crystal; space group; functional; remark; result
Li7TaO6; R3; DFT-r2SCAN; signs depend on the cell's orientation; "second-harmonic coefficient (d22) -1.04 pm/V; second-harmonic coefficient (d31) 0.17 pm/V; second-harmonic coefficient (d11) -0.12 pm/V; second-harmonic coefficient (d33) -0.10 pm/V"
Cd3Zn2TeSe4; Imm2; DFT-r2SCAN; signs depend on the cell's orientation; "second-harmonic coefficient (d32) -36.0 pm/V; second-harmonic coefficient (d31) 25.8 pm/V; second-harmonic coefficient (d33) -5.43 pm/V"
CaBi2SnO6; No. 146; DFT-r2SCAN; signs depend on the cell's orientation; "second-harmonic coefficient (d31) 6.98 pm/V; second-harmonic coefficient (d33) 4.40 pm/V; second-harmonic coefficient (d22) 3.20 pm/V; second-harmonic coefficient (d11) 1.65 pm/V"
BaAu2SnSeS3; No. 1; DFT-r2SCAN; signs depend on the cell's orientation; "second-harmonic coefficient (d31) 5.96 pm/V; second-harmonic coefficient (d16) 4.84 pm/V; second-harmonic coefficient (d32) -3.91 pm/V; second-harmonic coefficient (d14) 3.20 pm/V"
Cd2ZnSe3; No. 44; DFT-r2SCAN; signs depend on the cell's orientation; "second-harmonic coefficient (d32) -31.2 pm/V; second-harmonic coefficient (d31) 27.4 pm/V; second-harmonic coefficient (d33) -1.25 pm/V"
ScInTe3; No. 36; DFT-r2SCAN; signs depend on the cell's orientation; "second-harmonic coefficient (d33) -73.5 pm/V; second-harmonic coefficient (d31) 66.2 pm/V; second-harmonic coefficient (d32) 27.9 pm/V"
SrAl2As2O7; No. 155; DFT-r2SCAN; signs depend on the cell's orientation; second-harmonic coefficient (d11) 1.60 pm/V
Mg2InVO6; No. 146; DFT-r2SCAN; signs depend on the cell's orientation; "second-harmonic coefficient (d31) -9.43 pm/V; second-harmonic coefficient (d22) -0.64 pm/V; second-harmonic coefficient (d33) -0.24 pm/V; second-harmonic coefficient (d11) -0.07 pm/V"
chalcopyrite BeSiN2; I-42d; DFT-r2SCAN; signs depend on the cell's orientation; second-harmonic coefficient (d14) 1.55 pm/V
Tl3AsS3; R3m; DFT-r2SCAN; signs depend on the cell's orientation; "second-harmonic coefficient (d31) -26.8 pm/V; second-harmonic coefficient (d22) -11.0 pm/V; second-harmonic coefficient (d33) 9.60 pm/V"
RbIO3; No. 160; DFT-r2SCAN; signs depend on the cell's orientation; "second-harmonic coefficient (d31) 6.78 pm/V; second-harmonic coefficient (d33) 6.69 pm/V; second-harmonic coefficient (d22) -4.10 pm/V"
Y3InO6; Cmc21; DFT-r2SCAN; signs depend on the cell's orientation; "second-harmonic coefficient (d33) -1.01 pm/V; second-harmonic coefficient (d32) -0.92 pm/V; second-harmonic coefficient (d31) 0.18 pm/V"
BeSnN2; No. 33; DFT-r2SCAN; signs depend on the cell's orientation; "second-harmonic coefficient (d32) 2.94 pm/V; second-harmonic coefficient (d31) -1.61 pm/V; second-harmonic coefficient (d33) -0.19 pm/V"
Ca(AsF6)2; P-4m2; DFT-r2SCAN; signs depend on the cell's orientation; second-harmonic coefficient (d31) -0.32 pm/V
BaSrAg2Te2F2; No. 99; DFT-r2SCAN; signs depend on the cell's orientation; "second-harmonic coefficient (d31) -3.14 pm/V; second-harmonic coefficient (d33) 0.78 pm/V"
La2O2(O2); Amm2; DFT-r2SCAN; signs depend on the cell's orientation; "second-harmonic coefficient (d32) 2.79 pm/V; second-harmonic coefficient (d31) -2.56 pm/V; second-harmonic coefficient (d33) 0.97 pm/V"